Simulation summary

Compound	Space group	Case	Functional	Remark	Result
zirconium carbide ZrC	Fm-3m	vacancy-assisted Nb migration, substitutional on the Zr site, paired with a Zr vacancy, chemical potentials limited by the elemental phases or spontaneous vacancy formation, competing compounds neglected	PBEsol on r2SCAN geometries	the same calculation in r2SCAN missed its lab check; a lower path may be missing; may be too low, as another hop didn't converge; diffusion in real samples may be far faster	diffusion activation energy at the equilibrium vacancy concentration under Zr-rich conditions 12.18 eV; diffusion activation energy at the equilibrium vacancy concentration under C-rich conditions 11.21 eV
Ge(110) with a full layer of F, one on each top Ge atom	-	etch step (*Ge)(*GeF)GeF2 + Cl(g) → (*Ge)GeClF2 + *GeF• (Cl• breaking the Ge-Ge chain bond; once the site has reacted with 1 F2), surface area of 1.36 nm² per cell	r2SCAN+rVV10	without the halogen atom's spin-orbit coupling	zero-point contribution to the reaction energy, referenced to the separated reactants and taken to the product 0.03 eV